Computed values

When O_i near the interfaces of the Hf$_{0.5}$Zr$_{0.5}$O$_{2}$/SiO$_{2}$/Si(001) stack (3.3 Å into the amorphous Hf0.5Zr0.5O2 from interface 3, the second interface of SiO2 with Hf0.5Zr0.5O2, bonded to 1 Hf + 2 Zr at charge -2) is calculated with r²SCAN (remark: one site in one model; shallow levels aren't counted; includes a wider rearrangement of the stack; the defect moves or rebonds away from this site), the stable charge across the gap of Si is -2 e.
We ran DD-r2SCAN on substitutional Os on the Cd site in CdTe (net spin moment: 0 μB for charge +2, 1 μB for charge +1) (remark: such values missed their lab check) and found that its vertical emission energy if radiative (electron capture at charge +2) is 0.98 eV, its vertical photoionization energy (electron release from charge +1) is 1.54 eV, its vertical emission energy if radiative (hole capture at charge +1) is 0.26 eV and its vertical photoionization energy (hole release from charge +2) is 0.82 eV.
We ran GGA-PBEsol on the band of the Si-O stretch of OH bonded to Si (mixed with the motion of the slab's own bonds; bend of CH bonded to two C and Ir; one mode per cell) at the reacting site after the step O-H* + Ir(MeCp)(chd) → O-Ir(chd)* + MeCpH (chd = 1,3-cyclohexadiene) on α-cristobalite SiO2(101) with 4.9 single silanols per nm² (1.6 nm² cell) (remark: the product may have lower forms) and found that its mean length of the stretching bonds is 1.624 Å.
When P_Nb in a-Ni$_{60}$Nb$_{40}$ (averaged over sites) is calculated with PBEsol on r2SCAN geometries (remark: the same calculation in r2SCAN missed its lab check; a learned potential made the glass; some hops differ from the host atom's; only 1 site gave a value; sites were chosen for an easy hop of the host's atom), the activation energy of the vacancy hop relative to Nb's own (barrier difference less binding) is -0.60 eV.
When a Be–Si defect pair (Be$_\text{B}$–Si$_\text{B}$) in h-BN (at the measured lattice, charge -1, spin 1/2, about C1 symmetry, nucleus: B with 3 N at 1.40 to 1.47 Å, 2.54 Å from the atom with the most spin) is calculated with HSE (remark: this charge is never the stable one; in a test radical the isotropic part was over 25% off the all-electron value), the principal ¹¹B hyperfine value (smallest in size) is 1.21 MHz, the principal ¹¹B hyperfine value (middle in size) is -1.66 MHz, the principal ¹¹B hyperfine value (largest in size) is -3.39 MHz and the core-polarization part of the isotropic ¹¹B hyperfine coupling is -1.00 MHz.
We ran r²SCAN on wurtzite GaN with P on 8.33% of the anion sites (stress-free, Ga48P4N44 cell) (remark: not checked against measurements) and found that its static permittivity perpendicular to c (at fixed strain) is 10.21 and its static permittivity along c (at fixed strain) is 11.48.
When gaseous MoOCl(OiPr) (name: chloro(isopropoxo)oxomolybdenum) is calculated with binary-encounter-Bethe (BEB) theory on G0W0 levels//ωB97X-D3(BJ) (remark: not checked against measurements), the electron-impact ionization rate coefficient (Maxwellian electrons, kT = 2 eV) is 4.3e-16 m³/s, the electron-impact ionization rate coefficient (Maxwellian electrons, kT = 3 eV) is 3.6e-15 m³/s, the electron-impact ionization rate coefficient (Maxwellian electrons, kT = 5 eV) is 2.5e-14 m³/s and the electron-impact ionization rate coefficient (Maxwellian electrons, kT = 10 eV) is 1.3e-13 m³/s.
We ran RPBE at r2SCAN's lattice on a Be–Sc defect pair (Be$_\text{Al}$–Sc$_\text{Al}$) in AlN (q = +1, point group C1) and found that its mean distance from Be to 3 N neighbours (for the defect's Be, 72-site cell, one k-point) is 1.699 Å.
When NH2 adsorbed on bare Re(0001) (coverage 0.95 per nm², intact) is calculated with vdW-DF2, the shortest bond from adsorbate N to surface Re is 2.21 Å.
We ran HSE on a Sc–vacancy defect pair (Sc$_\text{Mg}$–V$_\text{Mg}$) in MgO (global-minimum configuration found for each charge state) (remark: not checked against measurements) and found that its transition level above valence band (0/-1) is 0.74 eV, its pressure coefficient of the transition level's height above the valence band (0/-1) is 4 meV/GPa and its pressure coefficient of the transition level's depth below the conduction band (0/-1) is 61 meV/GPa.
We ran binary-encounter-Bethe (BEB) theory on G0W0 levels//ωB97X-D3(BJ) on gaseous As(SH) (name: (sulfanyl)arsenic) (remark: this method missed its lab check) and found that its peak total electron-impact ionization cross section is 8.78 Å².
We ran LAK on r2SCAN geometries on an O atom (neighbours Ga at 1.90 Å (which has 4 O), Ga at 1.93 Å (4 O), Ga at 1.98 Å (5 O); 2.38 Å from the defect) at an O vacancy (charge 0; the missing O was bonded to 3 Ga; nearest metals Ga at 1.5 Å, Ga at 1.6 Å, Ga at 2.4 Å, In at 3.4 Å and Ga at 3.4 Å) in amorphous indium-gallium oxide (1:1 In:Ga) (remark: such values missed their lab check; a learned potential made the glass) and found that its quadrupole coupling C_Q of ¹⁷O is 4.66 MHz and its field-gradient asymmetry η is 0.47.
When AlH(CH$_{3}$)Cl* on Al/Cu-terminated θ-CuAl$_{2}$(101) is calculated with detailed balance with unit sticking on r2SCAN+rVV10//rev-vdW-DF2 (remark: the same calculation in rev-vdW-DF2 missed its lab check on binding energies), the log10 of the desorption rate constant in s⁻¹ (200 °C) is 0.7, the log10 of the desorption rate constant in s⁻¹ (300 °C) is 3.6 and the log10 of the desorption rate constant in s⁻¹ (400 °C) is 5.6.
When an isolated Mg adatom at the A step of stepped Ru(0001) (square microfacet) is calculated with RPBE (remark: the same calculation in r2SCAN+rVV10 missed its lab check on barriers), the hopping barrier on the upper terrace is 0.059 eV, the hopping barrier along the step's foot is 0.277 eV, the barrier for descending the step by a hop, from its upper edge is 0.229 eV and the Ehrlich-Schwoebel barrier by a hop (descent saddle less terrace saddle) is 0.393 eV.
We ran PBEsol on HSE06 geometries on an Al–Ta defect pair (Al$_\text{Hf}$–Ta$_\text{Hf}$) in ordered Hf$_{0.5}$Zr$_{0.5}$O$_{2}$ [Pc, No. 7] (polar orthorhombic phase, Hf and Zr in alternate (001) planes, charge -1, spin 1/2, about C1 symmetry, nucleus: O with 1 Ta at 2.11 Å, 2 Zr at 2.13 to 2.27 Å and 1 Hf at 2.27 Å, 2.11 Å from the atom with the most spin) and found that its isotropic ¹⁷O hyperfine coupling a is 1.66 MHz, its axial ¹⁷O hyperfine coupling b (A∥ = a + 2b) is -3.01 MHz, its quadrupole coupling eQVzz/h of ¹⁷O is 0.94 MHz and its net spin on the atom (in its Voronoi cell) is 0.039 electrons.
When a Ga atom (with a share of the trapped electrons; neighbours O at 1.87, 1.91 and 1.93 Å; nearest metal Ga at 2.49 Å; 2.54 Å from the defect) at interstitial H (charge -1; as a hydroxyl; nearest metals Ga at 2.5 Å, Zn at 2.6 Å, Zn at 2.8 Å, Zn at 2.8 Å and Ga at 3.1 Å) in amorphous gallium-zinc oxide (1:1 Ga:Zn) is calculated with HSE06 ΔSCF on r2SCAN geometries (remark: not checked against measurements; a learned potential made the glass; metals trap two of the electrons; includes a lasting rearrangement of the glass; without the cell's charged background, about 0.2 eV higher per unit of positive charge), the core-level Ga 2p binding-energy shift (relative to its element's mean in the defect-free film) is -0.54 eV.
We ran RPBE on r2SCAN geometries on vacancy-mediated migration of Sn in Mo$_{3}$Al [Pm$\bar{3}$n, No. 223] (Mo-site species + V_Mo pair, chemical-potential range cut off by elemental precipitation or spontaneous vacancies, stability against other compounds not imposed) (remark: the same calculation in r2SCAN missed its lab check; an upper bound; diffusion in real samples may be far faster) and found that its activation energy of diffusion with equilibrium vacancies (Mo-rich) is 5.33 eV and its activation energy of diffusion with equilibrium vacancies (Al-rich) is 5.03 eV.
We ran r²SCAN on a Zn atom (bonded to 4 O; 3.66 Å from the defect) at an O vacancy (charge 0; the missing O was bonded to 1 Ga and 3 Zn; nearest metals Ga at 1.5 Å, Zn at 1.6 Å, Zn at 2.7 Å, Zn at 2.8 Å and Zn at 3.1 Å) in amorphous Ga-Zn oxide (Ga:Zn = 1:5) (remark: such values missed their lab check; a learned potential made the glass) and found that its quadrupole coupling C_Q of ⁶⁷Zn is 17.4 MHz and its field-gradient asymmetry η is 0.52.
We ran G0W0@r2SCAN + r2SCAN relaxation energies on B on Zr's site in ZrSiO4 [I41/amd] (remark: the host's gap may be too narrow; the carriers probably lie mostly on the host's atoms; not converged with the cell's size; not checked against measurements) and found that its transition level above valence band (+3/+2) is 1.14 eV.
We ran r²SCAN on an O atom (bonded to 3 Ga; 2.95 Å from the defect) at interstitial H (charge +1; as a hydroxyl; nearest metals Ga at 2.4 Å, Ga at 2.4 Å, Ga at 2.6 Å, Ga at 2.7 Å and Ga at 3.4 Å) in amorphous Ga$_{2}$O$_{3}$ (remark: such values missed their lab check; a learned potential made the glass) and found that its quadrupole coupling C_Q of ¹⁷O is 6.22 MHz and its field-gradient asymmetry η is 0.30.
When a surface Hf atom (bonded to 6 O, and to Cl of the adsorbate; 1.4 Å below the adsorbate-free surface's top heavy atom; Hf-O 2.10 to 2.19 Å, Hf-adsorbate Cl 2.67 Å) beside the adsorbed product of the step SiCl3* → SiCl2* + Cl* (earlier: Si2Cl6 dissociates at its bond to SiCl3; SiCl3 = trichlorosilyl) on pristine ($\bar{1}$11) facet of m-HfO$_{2}$ (adsorbate coverage of 0.76 per nm²) is calculated with PBEsol ΔSCF on r2SCAN+rVV10 geometries (remark: its lab check passed, but had no case like this; the product may have lower forms; less sure for a transition metal in a compound), the core-level Hf 4f7/2 binding-energy shift (relative to the substrate's own line) is 0.43 eV.
We ran HSE on As-vacancy defect near the interface between Al$_{2}$O$_{3}$ and In$_{0.5}$Ga$_{0.5}$As(110) (9.1 Å into the In$_{0.5}$Ga$_{0.5}$As from interface 2, the lower (110) face of In$_{0.5}$Ga$_{0.5}$As against Al$_{2}$O$_{3}$, site bonded to 2 Ga + 2 In) (remark: one site in one model; a metastable level; this method missed its lab check) and found that its transition level above valence band of amorphous Al2O3 (0/-1) is 3.87 eV and its transition level below conduction band of amorphous Al2O3 (0/-1) is 1.57 eV.
We ran harmonic transition-state theory on r2SCAN+rVV10//rev-vdW-DF2 on the reaction AlHBr$_{2}$* → AlHBr* + Br* on Al-terminated D023-ZrAl$_{3}$(110) (remark: the same calculation in rev-vdW-DF2 missed its lab check on barriers) and found that its log10 of the forward rate constant in s⁻¹ (200 °C) is 9.6, its log10 of the forward rate constant in s⁻¹ (300 °C) is 10.1, its log10 of the forward rate constant in s⁻¹ (400 °C) is 10.5, its log10 of the backward rate constant in s⁻¹ (300 °C, per site at unit coverages) is 11.4 and its log10 of the reaction probability per collision from the gas (300 °C) is 0.0.
When the H-elimination step cyclo[C(CH$_{2}$CH$_{3}$)(SiH$_{3}$)CHCHCHCH]* → cyclo[C(CH$_{2}$CH$_{3}$)(SiH$_{2}$)CHCHCHCH]* + H* on a CoSi$_{2}$(110) slab with Co/Si termination is calculated with RPBE//rev-vdW-DF2 (remark: the barrier may be too low, as DFT didn't follow the whole path; it probably has a faster way to split), the activation barrier from the adsorbed reactant is 1.34 eV and the energy of the transition state relative to the gas-phase reactant is 1.18 eV.